Simulation summary

At the r²SCAN level, SrPd9As2 (I4_1/amd, tetragonal) shows a magnitude of the As quadrupole coupling constant of 43.5 MHz and a highest zero-field quadrupole resonance frequency of the As nuclei of 24.3 MHz. According to r²SCAN, ZnIn2Ga2 (R-3m, rhombohedral) has a magnitude of the Ga quadrupole coupling constant of 17.9 MHz and a highest zero-field quadrupole resonance frequency of the Ga nuclei of 8.94 MHz. At the r2SCAN+rVV10 level, NH4CuWSe4 (P1, triclinic) shows a magnitude of the Cu quadrupole coupling constant of 7.01 MHz, a highest zero-field quadrupole resonance frequency of the Cu nuclei of 3.57 MHz, a main component Vzz of the EFG tensor at W of -8.55 ×10²¹ V/m² and an EFG asymmetry parameter η at the W site of 0.11. According to r²SCAN, Sc3NiN (Cmcm, orthorhombic) has a magnitude of the N quadrupole coupling constant of 0.209 MHz and a highest zero-field quadrupole resonance frequency of the N nuclei of 0.178 MHz. According to r²SCAN, Hf2PdZnGe2 (Pmc21) has a magnitude of the Zn quadrupole coupling constant of 3.61 MHz and a highest zero-field quadrupole resonance frequency of the Zn nuclei of 0.988 MHz. At the r²SCAN level, MnCo4Zn2 (Cmmm, orthorhombic) shows a magnitude of the Zn quadrupole coupling constant of 5.26 MHz and a highest zero-field quadrupole resonance frequency of the Zn nuclei of 1.57 MHz. According to r²SCAN, BaCaPt2Sn2 (P-3m1, trigonal) has a magnitude of the Ca quadrupole coupling constant of 1.38 MHz, a highest zero-field quadrupole resonance frequency of the Ca nuclei of 0.295 MHz, a main component Vzz of the EFG tensor at Sn of 20.8 ×10²¹ V/m² and an EFG asymmetry parameter η at the Sn site of 0.00. At the r²SCAN level, NdMnGe (P4/nmm) shows a magnitude of the Ge quadrupole coupling constant of 9.07 MHz and a highest zero-field quadrupole resonance frequency of the Ge nuclei of 1.51 MHz. At the r²SCAN level, Cs2CaH2F2 (I4/mmm, tetragonal) shows a magnitude of the Ca quadrupole coupling constant of 0.794 MHz, a highest zero-field quadrupole resonance frequency of the Ca nuclei of 0.170 MHz, a main component Vzz of the EFG tensor at H of 0.17 ×10²¹ V/m², an EFG asymmetry parameter η at the H site of 0.00, a magnitude of the H quadrupole coupling constant of 0.012 MHz and a highest zero-field quadrupole resonance frequency of the H nuclei of 0.009 MHz. At the r²SCAN level, CaZn2(O2)(PO4)2 (C2/c, monoclinic) shows a magnitude of the Zn quadrupole coupling constant of 9.77 MHz, a highest zero-field quadrupole resonance frequency of the Zn nuclei of 2.76 MHz, a main component Vzz of the EFG tensor at P of -2.11 ×10²¹ V/m² and an EFG asymmetry parameter η at the P site of 0.93. At the r²SCAN level, Ti3NiRhIrGa3 (P-6, hexagonal) shows a magnitude of the Ni quadrupole coupling constant of 5.23 MHz, a highest zero-field quadrupole resonance frequency of the Ni nuclei of 2.62 MHz, a main component Vzz of the EFG tensor at Rh of 11.0 ×10²¹ V/m², an EFG asymmetry parameter η at the Rh site of 0.00, a main component Vzz of the EFG tensor at Ga of 5.63 ×10²¹ V/m² and an EFG asymmetry parameter η at the Ga site of 0.33. At the r2SCAN+rVV10 level, Cs2BeZrSe4 (Fddd) shows a magnitude of the Be quadrupole coupling constant of 0.097 MHz, a highest zero-field quadrupole resonance frequency of the Be nuclei of 0.049 MHz, a main component Vzz of the EFG tensor at Zr of -5.29 ×10²¹ V/m², an EFG asymmetry parameter η at the Zr site of 0.19, a magnitude of the Zr quadrupole coupling constant of 22.5 MHz and a highest zero-field quadrupole resonance frequency of the Zr nuclei of 6.71 MHz.